Calculated properties

interstitial hydrogen near the interface between amorphous Al<sub>2</sub>O<sub>3</sub> and the underlying amorphous Si<sub>3</sub>N<sub>4</sub>, 3.8 Å into the amorphous Si3N4 from interface 2, bonded to 1 N at charge +1, bonded to 1 Si at charge -1 | HISS (remark: one site in one model; not converged with the cell's size; its depth differs with its charge; the same calculation in HSE06 missed its lab check) | transition level above valence band of amorphous Si3N4 (+1/-1) 2.55 eV
O-containing N vacancy near the interface of a SiO<sub>2</sub> layer on Si<sub>3</sub>N<sub>4</sub>, 0.7 Å into the amorphous Si3N4 from interface 1 | HISS (remark: one site in one model; a metastable level in HSE06; the same calculation in HSE06 missed its lab check) | transition level above valence band of amorphous Si3N4 (+1/0) 4.00 eV | transition level above valence band of amorphous Si3N4 (0/-1) 3.78 eV